Q: What does DFT (r2SCAN) give for the barium nickel boride BaNi6B4 in P-3m1, no. 164?
A: The shortest B–B bond length is 1.72 Å, the shortest Ni–B distance is 2.06 Å and the shortest Ba–Ni distance is 3.12 Å.

Q: What does r2SCAN+rVV10 give for C15H12N2O4 in P-1?
A: The shortest H–N distance is 1.02 Å, the shortest C–H distance is 1.08 Å, the shortest C–O distance is 1.22 Å, the shortest O–N distance is 1.23 Å and the shortest C–C bond length is 1.38 Å.

Q: What does DFT (r2SCAN) give for ordered BaMg0.75Zn0.25 in P4/mmm, no. 123?
A: The shortest Ba–Zn distance is 3.58 Å and the shortest Ba–Mg distance is 3.76 Å.

Q: What does DFT (r2SCAN) give for the barium nickel hydride BaNiH6 in R-3m, no. 166?
A: The shortest Ni–H distance is 1.49 Å and the shortest Ba–H distance is 2.77 Å.

Task: estimate the r2SCAN+rVV10 result for C16H10HgN4O2 in P-1.
Answer: shortest C–H distance 1.08 Å, shortest C–O distance 1.25 Å, shortest C–N distance 1.29 Å and shortest Hg–N distance 2.05 Å

Q: What does DFT (r2SCAN) give for CN3O2Sc6 in C2/m, no. 12?
A: The shortest Sc–N distance is 2.22 Å, the shortest Sc–C distance is 2.24 Å and the shortest Sc–O distance is 2.28 Å.

Task: estimate the r2SCAN+rVV10 result for AuSbSe in Pca2_1, no. 29.
Answer: shortest Au–Se distance 2.58 Å and shortest Sb–Se distance 2.60 Å

Task: estimate the DFT (r2SCAN) result for the lanthanum manganese palladium arsenide La2MnPd3As4 in P-4m2, no. 115.
Answer: shortest Pd–As distance 2.52 Å, shortest Mn–As distance 2.60 Å and shortest La–As distance 3.30 Å